First-principles data

an isolated pair of neutral Kr and Mo atoms, lowest electronic state found, head-on collision, by centre-of-mass energy by scalar-relativistic r2SCAN (remark: not checked against measurements) → closest-approach distance at 1000 eV 0.640 angstrom, closest-approach distance at 3000 eV 0.4603 angstrom
H/Si(100)-(2×1) (1 H per dimer atom) vs a-SiO2 (OH density 4.1 nm⁻²), initial uptake of tricarbonyl(trimethylenemethane)ruthenium after the inhibitor acetic acid (100 Pa; a layer with a one-molecule gap in each cell wherever it stays), precursor pressure at the surface 10 Pa by transition-state theory on ωB97M-V//r2SCAN+rVV10 (no better than guessing on published processes) (remark: r2SCAN+rVV10 missed its lab check on sticking probabilities; first steps on ideal surfaces, not a film's selectivity; one patch of a glass that a learned potential made; the limits are for a further step that takes 1 s or no time; the reference surface relaxed to a lower form; the slab has a lower form; this approach missed its lab check on selectivity; uptake on H-terminated Si is rough) → lower bound on log10 of the ratio of the uptake rate on H-terminated Si to that on SiO2 at 250 °C -2.5, log10 uptake rate ratio (H-terminated Si/SiO2, 250 °C, upper bound) -0.2
H2_i molecule in a-In-Ga-Zn-O at an In:Ga:Zn atomic ratio of 3:1:1, mean over sites beside voids by HISS + transition-state theory with r2SCAN prefactors (remark: a learned potential made the glass; not checked against measurements) → log10 of the per-second rate, lowest barrier, for H2 → metal-site H + hydroxyl at charge 0 and 100 °C 4.0, log10 of the per-second rate, lowest barrier, for H2 → metal-site H + hydroxyl at charge 0 and 250 °C 6.3, log10 of the per-second rate, lowest barrier, for H2 → metal-site H + hydroxyl at charge 0 and 400 °C 7.6
rutile TiO2 with 1 Y for Ti and 1 interstitial H in 16 formula units, lowest arrangement found, stress-free, space group P1, the ideal rutile cell's axes a ≤ b by PBEsol (remark: not checked against measurements; the rutile cell can't hold a distortion that may lower it; the cell is polar, so this may be a frozen ferroelectric's response; undoped rutile TiO2 comes out much too soft; includes local shifts around the defects) → ionic polarisation using formal charges 9.8 μC/cm²
ScAl3 (Pm-3m), vacancy-assisted palladium migration, substitutional on the Al site, paired with V_Al by r²SCAN (remark: this method missed its lab check) → E_a for diffusion at constant c_v 1.40 eV
gas-phase silylation reaction SiH2Cl2 + SiHCl3 → SiH2ClSiCl3 + HCl by ωB97X-D3(BJ) → ΔS_rxn at 298 K and 1 bar -8.4 J/(mol K), reaction zero-point energy change ΔE_ZPE -7.7 kJ/mol
gaseous TiOI2⁺, doublet, rearranged, cation of: diiodooxotitanium by ωB97X-D3(BJ) → harmonic frequency ω_1 (of 6 modes, lowest first) 102 1/cm, harmonic frequency ω_2 (of 6 modes, lowest first) 132 1/cm, harmonic frequency ω_3 (of 6 modes, lowest first) 155 1/cm, harmonic frequency ω_4 (of 6 modes, lowest first) 260 1/cm, harmonic frequency ω_5 (of 6 modes, lowest first) 313 1/cm, harmonic frequency ω_6 (of 6 modes, lowest first) 1178 1/cm
CCHCHC adsorbed on Rh(111) by r2SCAN+rVV10//rev-vdW-DF2 (remark: the same calculation in rev-vdW-DF2 missed its lab check; the slab's lower magnetic state isn't used) → formation energy referenced to gas-phase CH4 and H2 4.33 eV
Al(CH2CHCH2)(N(CH3)2)* → Al(CH2CHCH2)* + N(CH3)2* on Al/Ir-terminated IrAl(110) by optB88-vdW//rev-vdW-DF2 (remark: this method puts whole depositions too far uphill) → Δ_rE for separately adsorbed species 0.76 eV
Ti at the Σ13 (431)[-111] symmetric tilt grain boundary in bcc Mo, substituting for Mo, 3.95 solute atoms per nm² by LAK + Landauer transport (remark: the same calculation in r2SCAN missed its lab check on pure metals' clean boundaries; the solute hardly binds there; the solute's site lies off the boundary plane; may not be converged) → Δγ_GB (specific resistance change from the clean GB) 0.044 fΩ m², RA 0.907 fΩ m², mean electron reflectance 50.8 %, Landauer conductance per unit area 0.5598 ×10¹⁵ S/m²
interstitial F at the Σ3 (112)[1-10] symmetric tilt grain boundary in CsCl-type RuAl, 2.29 solute atoms per nm² by r²SCAN → minimum F–Al separation 1.77 angstrom, net atomic charge of the F solute from Bader analysis -0.99 e, expansion normal to the boundary relative to the clean boundary 0.15 angstrom
complexation equilibrium [NbO(OH)3(H2O)2] + H⁺ + Cl⁻ ⇌ [NbOCl(OH)2(H2O)2] + H2O in aqueous medium by PBE0-D3(BJ)/SMD//B3LYP-D4 with 12 explicit outer waters (remark: not checked against measurements, and ωB97M-V/SMD's mean absolute error on binding constants is 1.8 log units) → decadic logarithm of K_eq at 25 °C -0.8
gaseous bis(1-dimethylamino-2-methyl-2-propoxo)germanium (Ge(dmamp)2), O atom (bonded to C and Ge; O-C 1.41 Å, O-Ge 1.85 Å), isolated molecule by r2SCAN ΔSCF on r2SCAN+rVV10 geometries → vacuum-referenced O 1s core-level binding energy calibrated against one experimental peak 535.55 eV, O 1s CLS relative to O coordinated to 2 H in an isolated H2O molecule -4.34 eV, initial-state contribution to the oxygen 1s chemical shift from oxygen with 2 bonded hydrogen neighbours in H2O vapour -1.65 eV, final-state contribution to the O 1s core-level shift relative to O bonded to 2 H in gas-phase H2O -2.69 eV
amorphous InGaZnO4, In atom (bonded to 4 O; to 5 O without the defect; 2.45 Å from the defect) at an O vacancy holding one H (charge -1; as H on metal; the missing O was bonded to 3 In and 1 Zn; nearest metals In at 2.1 Å, Zn at 2.3 Å, In at 2.5 Å, In at 2.8 Å and Ga at 3.0 Å) by r²SCAN (remark: such values missed their lab check, which had only other elements; a learned potential made the glass; it may ionize in a larger cell; metals trap two of the electrons, and in HSE06 such forms are almost never as stable as charge +1; includes a lasting rearrangement of the glass) → C_Q(¹¹⁵In) -252 MHz, electric field gradient asymmetry parameter 0.63
α-cristobalite SiO2(101) with 4.9 single silanols per nm², band of the antisymmetric deformation of CH3 bonded to N (mixed with the antisymmetric deformation of CH3 bonded to C; scissor of CH2 bonded to C and N; 7 modes per cell) at the reacting site after the step O-H* + Hf(NEtMe)4 → O-Hf(NEtMe)3* + HNEtMe, 1.6 nm² cell by rev-vdW-DF2 (remark: such values missed their lab check in r2SCAN+rVV10; the product may have lower forms) → intensity-weighted ⟨ν̃_harm⟩ 1438 1/cm
gaseous GeF2Cl2, name: dichlorodifluorogermane by binary-encounter-Bethe (BEB) theory on Hartree-Fock orbitals with an ωB97M-V threshold (remark: not checked against measurements) → ionization rate constant K_iz for Maxwellian electrons at T_e = 2 eV 5.8e-17 m³/s, ionization rate constant K_iz for Maxwellian electrons at T_e = 3 eV 7.8e-16 m³/s, ionization rate constant K_iz for Maxwellian electrons at T_e = 5 eV 7.4e-15 m³/s, ionization rate constant K_iz for Maxwellian electrons at T_e = 10 eV 5.1e-14 m³/s
Bi on Ga's site in free-standing monolayer GaS by dielectric-dependent range-separated hybrid r2SCAN → stable charge state at midgap Fermi level 0.00 e, highest thermodynamically stable charge state 2 e, most negative stable charge state -2 e
amorphous Ga-Zn oxide (Ga:Zn = 5:1), O atom (neighbours Ga at 1.88 Å (which has 4 O), Ga at 1.92 Å (5 O), Zn at 1.93 Å (5 O); 2.4 Å from the defect) at interstitial H (charge -1; as H on metal; nearest metals Ga at 1.7 Å, Ga at 2.0 Å, Ga at 2.5 Å, Zn at 2.9 Å and Ga at 3.1 Å) by LAK ΔSCF on r2SCAN geometries (remark: not checked against measurements; a learned potential made the glass; usually not the lowest form at this charge; without the cell's charged background, about 0.2 eV higher per unit of positive charge) → O 1s BE shift vs. mean O BE of the defect-free film -0.98 eV
polar Pca2₁ phase of ZrO2 with 6.25 cat.% Ge, biaxially strained (-1%) (001) film, single Zr30Ge2O64 SQS, coherent polarization reversal through the tetragonal structure by PBEsol (remark: the same calculation in r2SCAN+rVV10 missed its lab check; real films switch at far lower fields) → intrinsic switching field from the maximum slope of the energy path, forward 9.4 MV/cm, backward intrinsic coercive field (maximum-slope estimate from the switching path) 7.2 MV/cm
amorphous In-Zn oxide (In:Zn = 1:2), O atom (bonded to 4 Zn; 3.03 Å from the defect) at an O vacancy (charge +2; the missing O was bonded to 1 In and 3 Zn; nearest metals In at 2.3 Å, Zn at 2.4 Å, Zn at 2.5 Å, Zn at 2.7 Å and Zn at 3.3 Å) by r²SCAN (remark: not checked against measurements; a learned potential made the glass; without the cell's charged background, about 0.2 eV higher per unit of positive charge; with the core hole its sign may differ) → initial-state O 1s core-level binding energy shift relative to the O average in the defect-free film 0.09 eV, change in the atom's initial-state O 1s binding energy on introducing the defect 0.14 eV
(C, O)-codoped wurtzite Al0.67Sc0.33N (4.17% and 4.17% of anion sites, respectively), zero stress, one Al32Sc16C2N44O2 special quasirandom structure (SQS), single-domain by r2SCAN+rVV10 (remark: not checked against measurements) → C11 310 GPa, C12 156 GPa, C13 130 GPa, C33 211 GPa, C44 105 GPa
freestanding (011)-oriented ZrO2 thin film 12 cation layers thick, cut from the ferroelectric orthorhombic Pca2_1 phase, polarization along c, 1 OH⁻ adsorbed on the positive surface and 1 H⁺ on the negative surface per 38 Å² cell by r2SCAN+rVV10 (remark: not checked against measurements) → surface excess stress parallel to the cell edge of length 5.27 Å (positive values indicate tension) -0.03 N/m, surface stress perpendicular to the 5.27 Å cell edge (tensile positive) 3.82 N/m, absolute in-plane shear surface stress parallel to the 5.27 Å cell edge 0.10 N/m
a-Si3N4 with an areal density of 4.3 per nm² for NH2 and 4.3 per nm² for NH, reaction [C2H3O2]* + Mo(MeCp)(CO)2(NO) → [C2H3O2]Mo(MeCp)(CO)(NO)* + CO (Mo(MeCp)(CO)2(NO) = dicarbonyl(methylcyclopentadienyl)(nitrosyl)molybdenum) at a full inhibitor layer of acetic acid (bound by AcOH + NH2* → C2H3O2* + NH3; 4.3 per nm²), less one molecule per cell,, A = 1.16 nm², P = 10 Pa by transition-state theory on rev-vdW-DF2//r2SCAN+rVV10 (remark: not checked against measurements; its edge-sharing tetrahedra may be unusually reactive; one patch of a glass that a learned potential made; the slab has a lower form; with estimated vibrations) → k_B T² d ln k/dT for the reaction from the adsorbed state at 250 °C 1.62 eV, log10(k/s⁻¹) from the adsorbed state at 250 °C -2.6, log k_b (base 10, backward reaction, s⁻¹) at 250 °C 8.4, E_A (Arrhenius) for volatile product desorption at 250 °C 0.18 eV, log10(k_des/s⁻¹) of the gaseous product at 250 °C 12.1, log10 of the reaction probability at 250 °C -14.6
gas-phase ion-pair dissociation e⁻ + GeF(OH) → Ge(OH)⁺ + F⁻ + e⁻ by PBE0-D3(BJ)//ωB97X-D3(BJ) (remark: not checked against measurements) → 0 K thermochemical limit for the reaction 9.22 eV